Simulation summary

Within HSE06 ΔSCF on r²SCAN+rVV10 geometries, a C atom (in C3H7O2V; bonded to H, O and 2 C) of the adsorbed product of the step O-VO(OiPr)2* + H → O-VO(OiPr)* + iPrOH (earlier: VO(OiPr)3 binds at O-H and loses OiPr as iPrOH) on (101) surface of α-cristobalite SiO2 with a single-silanol density of 4.9 nm⁻² (coverage 0.61 × 10¹⁴ cm⁻²) (remark: its lab check passed, but had no case like this; the product may have lower forms) is found to have a core-level C 1s binding energy (from the vacuum level of the adsorbate-free surface, calibrated to one measured line) of 291.58 eV. Within PBEsol ΔSCF on r²SCAN+rVV10 geometries, a C atom (bonded to 3 H and C; one of 4 alike) of intact adsorbed Hf(NEtMe)4 on hydroxylated monoclinic ZrO2(-111) surface (4.5 bridging OH/nm²) (coverage 0.75 × 10¹⁴ cm⁻²) (remark: its lab check passed, but had no case like this; at best metastable, as a reacted form is lower; a bond of the surface opens) is found to have a core-level C 1s binding energy (from the vacuum level of the adsorbate-free surface, calibrated to one measured line) of 289.42 eV. Within r²SCAN ΔSCF on r²SCAN+rVV10 geometries, a C atom (in a molecule with no bond to the surface; bonded to 3 H and N; one of 6 alike) of intact adsorbed SiH(NMe2)3 on hydroxyl-terminated α-Al2O3(0001) at a bridging OH coverage of 15.3 nm⁻² (coverage 0.73 × 10¹⁴ cm⁻²) (remark: its lab check passed, but had no case like this) is found to have a core-level C 1s binding energy (from the vacuum level of the adsorbate-free surface, calibrated to one measured line) of 289.74 eV. A C atom (in C11H13Hf; bonded to 3 H and Hf) of reacted HfCp2Me2 (split into C11H13FHf (with F from the slab, with no bond to the surface) and CH3 (on Si)) on (0001) face of beta-Si3N4 with surface densities of 6.0 nm⁻² F and 6.0 nm⁻² NH (coverage 0.67 × 10¹⁴ cm⁻²) was studied in PBEsol ΔSCF on r²SCAN+rVV10 geometries (remark: its lab check passed, but had no case like this; other products may be lower), where its core-level C 1s binding energy (from the vacuum level of the adsorbate-free surface, calibrated to one measured line) equals 288.48 eV. A C atom (bonded to 3 H and Ga; one of 2 alike) of intact adsorbed GaMe3 on bare monoclinic-phase HfO2 (001) substrate (coverage 0.95 × 10¹⁴ cm⁻²) was studied in PBEsol ΔSCF on r²SCAN+rVV10 geometries (remark: its lab check passed, but had no case like this; the surface is metastable, as it has a lower form), where its core-level C 1s binding energy (from the vacuum level of the adsorbate-free surface, calibrated to one measured line) equals 289.13 eV. A C atom (in C3H7O; bonded to H, O and 2 C) of reacted iPrOH (split into C3H7O (on Zn) and H (on O)) on ZnO(0001) (wurtzite, hydroxylated, 5.6 bridging OH/nm²) (coverage 0.92 × 10¹⁴ cm⁻²) was studied in r²SCAN ΔSCF on r²SCAN+rVV10 geometries (remark: the slab has an unscreened polarization field; the slab's own field lowers the top's lines by roughly 0.2 eV against the substrate's; other products may be lower), where its core-level C 1s binding energy (from the vacuum level of the adsorbate-free surface, calibrated to one measured line) equals 289.60 eV. Within RPBE ΔSCF on r²SCAN+rVV10 geometries, a C atom (bonded to H, 2 C and La; one of 15 alike) of intact adsorbed LaCp3 on bare (111)-oriented copper surface (coverage 1.14 × 10¹⁴ cm⁻²) (remark: its lab check passed, but had no case like this; at best metastable, as a reacted form is lower) is found to have a core-level C 1s binding energy (from the Fermi level, calibrated to one measured line) of 283.50 eV.